First-principles data

We ran PBE+U on TaMn$_{3}$B$_{4}$O$_{12}$ in R32 and found that its E$_{f}$ is -2.48 eV/atom. When MgCdZnSe3 in P3m1 is calculated with GW (G₀W₀@PBE), the calculated VBM–CBM gap is 2.00 eV. We ran DFT (LDA) on PbSnO$_{2}$ in P4mm and found that its elastic constant C$_{33}$ is 34.33 GPa, its elastic constant C$_{44}$ is 24.45 GPa and its Hill-averaged Poisson ratio is 0.277. When RuCoNi in P3m1 ((0001) plane strained biaxially by +3%) is calculated with DFT (PBE), the electronic density of states near the Fermi level (within about 0.2 eV) is 1.474 states/eV per atom, the mean magnitude of the group velocity on the Fermi surface is 2.886 10⁵ m/s, the spin polarization ratio near the Fermi energy is -18.49 % and the maximum local spin moment is 1.458 μB. We ran MACE-MPA-0 (machine-learned potential) on HfZr4O10 in R-3m and found that its elastic constant C$_{44}$ is 157.4 GPa. We ran PBE+D3(BJ) on t-elemental selenium ((11$\bar{2}$0) plane strained biaxially by -2%) and found that its min. optical phonon freq. at Γ (imag. as negative) is 129.4 cm^-1. We ran SevenNet-0 (machine-learned potential) on Ta$_{5}$NbC$_{6}$ in P$\bar{6}$ and found that its B$_{0}$ is 306 GPa. When cobalt metal in Fm$\bar{3}$m is calculated with optB86b-vdW, the total magnetic moment per atom is 1.58 Bohr magnetons per atom. When it is measured, the saturation moment per atom is 1.7 μB (close-packed cubic).